orthorhombic CaBr2 by TPSS => electron effective mass 0.84 m_e
rocksalt RbF [Fm-3m] by DFT-PBE => electron effective mass 0.48 m_e
AlSb [F-43m] by mBJ => electron effective mass 0.32 m_e; vs measured: electron mass 0.39 m_e (zincblende)
cubic BN by PBE+D3 => electron effective mass 0.39 m_e
ZnSiN2 [P3m1], +2% biaxial strain in the (10-10) plane by DFT-PBEsol => electron effective mass 0.22 m_e
Al3PAs2 [P3m1], -2% biaxial strain in the (10-10) plane by DFT-PBEsol => electron effective mass 0.32 m_e
Cu4ICl3 [P-43m] by DFT-PBEsol => electron effective mass 0.19 m_e
NaTaN2 [R-3m] by rev-vdW-DF2 => electron effective mass 0.64 m_e
ordered Ga0.5Al0.5P [P-4m2], -1% biaxial strain in the (001) plane by DFT-PBEsol => electron effective mass 0.42 m_e
Li3Sb [Fm-3m] by PBEsol+D3(BJ) => electron effective mass 0.36 m_e
cuprite Cu2O, +0.5% biaxial strain in the (001) plane by DFT-PBEsol => electron effective mass 0.94 m_e; vs measured: unstrained Cu2O (Pn-3m): electron mass 0.96 m_e
ordered Sc0.5Ga0.25Al0.25N [R3m] by DFT-PBEsol => electron effective mass 0.37 m_e
cristobalite-type BPO4 [I-4], +1% biaxial strain in the (100) plane by PBEsol+D3 => electron effective mass 1.30 m_e
CsAu3S2 [P-3m1] by SCAN => electron effective mass 0.36 m_e
zincblende CdTe [F-43m] by PW91 => electron effective mass 0.06 m_e; vs measured: electron mass 0.11 m_e (298 K)
zincblende SnC [F-43m] by vdW-DF-cx => electron effective mass 0.07 m_e
ZnGeN2 [R-3m] by DFT-PBE => electron effective mass 0.40 m_e
KLaS2 [R-3m] by DFT (LDA) => electron effective mass 0.60 m_e
c-BP, -4.5% biaxial strain in the (111) plane, other dimensions held by DFT-r2SCAN => electron effective mass 0.34 m_e; vs measured: unstrained BP (zincblende, F-43m): electron mass 0.67 m_e (300 K)
K3AgBr4 [Pm-3m] by DFT-r2SCAN => electron effective mass 0.32 m_e
GaBP2 [P-4m2] by DFT-PBE => electron effective mass 0.25 m_e
wurtzite BeO [P63mc], at 12 GPa by TASK => electron effective mass 0.60 m_e
NaInO2 [R-3m], -0.75% uniaxial strain along [0001] by GLLB-SC => electron effective mass 0.38 m_e
GaAl2P2As [Cm] by PBEsol+D3 (remark: doubtful) => electron effective mass 0.32 m_e